When rhombohedral Fr3Cu3As2 (space group R-3m) is calculated with r2SCAN+rVV10, the E_f is -0.3 eV atom⁻¹.

We ran r2SCAN+rVV10 on tetragonal Rb2KAgO (space group P4/mmm) and found that its E_f is -0.6 eV atom⁻¹.

We ran r2SCAN on tetragonal Fe4Ir5Zn (space group P4/mmm) and found that its E_f is -0.2 eV atom⁻¹.

We ran r2SCAN+U on monoclinic TlMnVF6 (space group C2) and found that its E_f is -2.8 eV atom⁻¹.

We ran r2SCAN on orthorhombic Ba3Ag2Ga9 (space group Immm) and found that its E_f is -0.4 eV atom⁻¹.

We ran r2SCAN+rVV10 on LuPS4 (space group P-1) and found that its E_f is -1.2 eV atom⁻¹.

When orthorhombic ordered Hf0.5Zr0.5Rh (space group Cmcm) is calculated with r2SCAN, the E_f is -0.9 eV atom⁻¹.

When orthorhombic Sc3WB7 (space group Cmcm) is calculated with r2SCAN, the E_f is -0.8 eV atom⁻¹.

When tetragonal SrAg8Zn4 (space group I4/mmm) is calculated with r2SCAN, the E_f is -0.1 eV atom⁻¹.

We ran r2SCAN on AgAuHF6 (space group P1) and found that its E_f is -1.3 eV atom⁻¹.

We ran r2SCAN+rVV10 on monoclinic Dy(OH)2Br (space group P21/m) and found that its E_f is -2.2 eV atom⁻¹.

We ran r2SCAN on orthorhombic Pd2IrS2 (space group Ibam) and found that its E_f is -0.2 eV atom⁻¹.

We ran r2SCAN on Ce2PuHf3N6 (space group C2/m) and found that its E_f is -1.9 eV atom⁻¹.

We ran r2SCAN+rVV10 on orthorhombic Sc2InTe4 (space group Cmcm) and found that its E_f is -1.1 eV atom⁻¹.

We ran r2SCAN on trigonal RbLiPbF6 (space group P-31c) and found that its E_f is -2.6 eV atom⁻¹.

We ran r2SCAN on tetragonal Li4NiPdGe2 (space group P-4m2) and found that its E_f is -0.5 eV atom⁻¹.

When trigonal FrRbSO4 (space group P3m1) is calculated with r2SCAN, the E_f is -2.0 eV atom⁻¹.

When rhombohedral RbPrSeS (space group R3m) is calculated with r2SCAN+rVV10, the E_f is -2.1 eV atom⁻¹.

We ran r2SCAN+rVV10 on triclinic CuC10N2H8Br4 (space group P-1) and found that its E_f is 0.0 eV atom⁻¹.

When monoclinic La2Sc (space group C2/m) is calculated with r2SCAN, the E_f is 0.1 eV atom⁻¹.

When triclinic Li2(UO2)3(P2O7)2 (space group P-1) is calculated with r2SCAN, the E_f is -2.8 eV atom⁻¹.

We ran r2SCAN+rVV10 on monoclinic Y4RuCl4 (space group C2/c) and found that its E_f is -1.8 eV atom⁻¹.

We ran r2SCAN on trigonal RaPtPoO6 (space group P312) and found that its E_f is -1.3 eV atom⁻¹.

When orthorhombic magnesium selenite (MgSeO3) (space group Pnma) is calculated with r2SCAN, the E_f is -1.7 eV atom⁻¹. As measured, MgSeO3 (amorphous) has a formation enthalpy of -892.22 kJ/mol (298 K).